Computed values

## aluminium antimonide (AlSb), carbon atom occupying an aluminum lattice site, defect charge +1, concentration 1e20 cm⁻³, carrier-phonon scattering not included
PBEsol (partly with r2SCAN force constants) + T-matrix and Boltzmann transport results
remark: the same calculation in r2SCAN missed its lab check on dopants that give free carriers; the defect's scattering is probably a little low
phonon thermal conductivity at room temperature with mean free paths limited to 20 nm by boundary scattering: 3.42 W/(m·K)
phonon thermal conductivity at room temperature with mean free paths limited to 100 nm by boundary scattering: 6.90 W/(m·K)
phonon thermal conductivity at room temperature with mean free paths limited to 1000 nm by boundary scattering: 14.2 W/(m·K)

## bare Ru(0001) vs. a-SiO$_2$ (4.1 OH/nm²), initial uptake of AlCl3 after the inhibitor aniline (100 Pa; a full layer wherever it stays), under 10 Pa of precursor
transition-state theory on rev-vdW-DF2//r2SCAN+rVV10 (no better than guessing on published processes) results
remark: this method missed its lab check on sticking probabilities; first steps on ideal surfaces, not a film's selectivity; one patch of a glass that a learned potential made; the reference surface relaxed to a lower form; the slab has a lower form; this approach missed its lab check on selectivity; uptake on Ru(0001) may be too high; uptake on SiO2 may be too high
decadic logarithm of the uptake rate ratio r(Ru(0001))/r(SiO$_2$) at 150 °C: 0.0
decadic logarithm of the uptake rate ratio r(Ru(0001))/r(SiO$_2$) at 250 °C: 0.0
decadic logarithm of the uptake rate ratio r(Ru(0001))/r(SiO$_2$) at 350 °C: 0.0

## surface step Ir(C$_2$H$_4$)$_2$(acac)* → Ir(C$_2$H$_4$)$_2$* + acac* on the Ir(111) surface, acac: acetylacetonate
harmonic transition-state theory on optB88-vdW//rev-vdW-DF2 results
remark: the same calculation in rev-vdW-DF2 missed its lab check on barriers; it probably has a faster way to split; DFT didn't follow the whole path
log10 k$_{fwd}$ (s⁻¹) at 200 °C: 8.7
log10 k$_{fwd}$ (s⁻¹) at 300 °C: 9.5
log10 k$_{fwd}$ (s⁻¹) at 400 °C: 10.1
log₁₀(k_−1/s⁻¹), reverse step, per site with θ = 1 for each reacting adsorbate, T = 300 °C: 4.2
log10 of the reaction probability per incident gas molecule at 300 °C: 0.0

## low-density non-crystalline InGaZnO$_4$ (mass density 5.24 g/cm³), O atom (bonded to 1 In and 2 Ga at 1.79 to 2.21 Å), pristine structure from quench run 2
DFT (r2SCAN) results
remark: such values missed their lab check; a learned potential made the glass; the sign means little, as η is near 1
C_Q (e²qQ/h) of ¹⁷O: 4.28 MHz
quadrupole asymmetry parameter η: 0.92

## amorphous HfO2 with 6.7 OH per nm², carrying the product of Ru(dmbd)(CO)3 → Ru(dmbd)(CO)2* + CO, reaction Ru(dmbd)(CO)2* + H2 → RuH(CO)2(dmbd·H)* (and then RuC8H12O2 leaves to the gas), 1.19 nm² cell, gas at 10 Pa
transition-state theory on optB88-vdW//r2SCAN+rVV10 results
remark: not checked against measurements; one patch of a glass that a learned potential made; the precursor's own reaction is doubtful; the saddle may be that of another motion
log10(k/s⁻¹) from the adsorbed state at 250 °C: 6.3

## the reaction MoO2Cl2* → MoO2Cl* + Cl* on Si-terminated tetragonal MoSi2(112) precovered with 7.3 H per nm², 1.24 nm² cell
optB88-vdW//rev-vdW-DF2 results
remark: the same calculation in rev-vdW-DF2 missed its lab check on clean surfaces' barriers; the surface itself rearranges; the layer rearranges into a higher form than its reference, and a lower one may exist
energy of the activated complex relative to the reactant in the gas phase: -2.76 eV
TS energy shift, covered minus clean surface, gas-referenced: 0.04 eV

## step in which adsorbed CH$_3$NC(CH$_3$)O and adsorbed O react to give adsorbed CH$_3$C(O)NCH$_2$ and adsorbed OH on Ru(0001)
optB88-vdW//rev-vdW-DF2 results
remark: not checked against measurements
reaction energy E$_{rxn}$, non-interacting separate adsorbates: 0.46 eV

## amorphous WO$_3$ slab model of tungsten native oxide with 4.1 OH/nm² relative to an amorphous HfO$_2$ slab with 6.7 OH/nm², initial uptake of tetrakis(dimethylamido)hafnium with no inhibitor, under 10 Pa of precursor
transition-state theory on optB88-vdW//r2SCAN+rVV10 (no better than guessing on published processes) results
remark: r2SCAN+rVV10 missed its lab check on sticking probabilities; first steps on ideal surfaces, not a film's selectivity; one patch of a glass that a learned potential made; this approach missed its lab check on selectivity; uptake on oxidised W may be too high
log₁₀ of the uptake-rate ratio of oxidized W to HfO$_2$ at 150 °C: 0.0
log₁₀ of the uptake-rate ratio of oxidized W to HfO$_2$ at 250 °C: 0.0
log₁₀ of the uptake-rate ratio of oxidized W to HfO$_2$ at 350 °C: 0.0

## formation of Mo(HCl)(NH)Cl* from Mo(NH$_2$)Cl$_2$* on the Mo/N-terminated (001) surface of β-Mo$_2$N
harmonic transition-state theory on rev-vdW-DF2 results
remark: this method missed its lab check on barriers; only an estimate, as no saddle converged
log10 k$_{fwd}$ (s⁻¹) at 200 °C: -8.4
log10 k$_{fwd}$ (s⁻¹) at 300 °C: -4.5
log10 k$_{fwd}$ (s⁻¹) at 400 °C: -1.6
300 °C reverse rate constant, log10(k/s⁻¹): 8.3

## gas-phase DEA channel SiH$_2$(py) + e⁻ → SiH$_2$⁻ + py, py: pyridine
r2SCAN-D4//ωB97X-D3(BJ) results
remark: not checked against measurements
thermochemical reaction threshold ΔE(0 K): 0.16 eV

## *CCHCHO → *CCHCO + *H over Cu(111)
rev-vdW-DF2 results
remark: this method missed its lab check
reaction barrier measured from the adsorbed reactant: 1.15 eV

## gaseous MoI3, name: molybdenum triiodide
binary-encounter-Bethe (BEB) theory on Hartree-Fock orbitals with an ωB97M-V threshold results
remark: not checked against measurements; its ionization threshold is unsure; Hartree-Fock's electronic state may differ from DFT's
total electron-impact ionization cross section at 70 eV: 19.6 Å²
total electron-impact ionization cross section at 100 eV: 18.0 Å²
total electron-impact ionization cross section at 200 eV: 13.3 Å²
total electron-impact ionization cross section at 500 eV: 7.40 Å²
total electron-impact ionization cross section at 1000 eV: 4.39 Å²